With PBEsol, we obtain for ZnTi2Sb3 in P-4m2 a density of states within about 0.4 eV of the Fermi level of 0.648 states/eV per atom.
Calculations on AgCsCl3 in I4/mmm with PBEsol (remark: doubtful) yield a density of states within about 0.4 eV of the Fermi level of 0.224 states/eV per atom.
With PBEsol, we obtain for a Mg_Ag center (site 1 of 2) in InAg6Sb in P-6m2 (on 1 of 18 sublattice sites) a density of states within about 0.4 eV of the Fermi level of 0.296 states/eV per atom.
With PBEsol, we obtain for hcp Au in P63/mmc a density of states within about 0.4 eV of the Fermi level of 0.315 states/eV per atom.
With r2SCAN, we obtain for CoFeMn2 in Cm a density of states within about 0.4 eV of the Fermi level of 1.218 states/eV per atom.
With HSE06, we obtain for a Hg_Ga center (next to 2 Ca, 8 Ga and 2 Ir) in Ga4IrCa in Pmma (on 1 of 16 sublattice sites) a density of states within about 0.4 eV of the Fermi level of 0.251 states/eV per atom.
Calculations on PtCuAuLa in Cmc2_1 with PBEsol yield a density of states within about 0.4 eV of the Fermi level of 0.406 states/eV per atom and an energy of mixing from LaAuCu2 and LaAuPt2 in the Cmcm structure of -83.11 meV/atom.
Calculations on a Pb_Sb center in In2AgAu7Sb2 in I4/mmm (on 1 of 4 sublattice sites) with SOGGA11 yield a density of states within about 0.4 eV of the Fermi level of 0.399 states/eV per atom.
With r2SCAN+SOC, we obtain for Ti5Ge3 in P63/mcm a density of states within about 0.4 eV of the Fermi level of 0.671 states/eV per atom.
Calculations on ZnNi4Ca2P3 in C222 with PBEsol yield a density of states within about 0.4 eV of the Fermi level of 0.534 states/eV per atom.
Calculations on an Au_Ni center in AlNi in I4_1/amd (on 1 of 18 sublattice sites) with vdW-DF2 yield a density of states within about 0.4 eV of the Fermi level of 0.258 states/eV per atom.
Calculations on a V_Zn^× center in ZnRh3Nb2 in P4/mmm (24 atoms/cell) with r2SCAN yield a density of states within about 0.4 eV of the Fermi level of 0.811 states/eV per atom.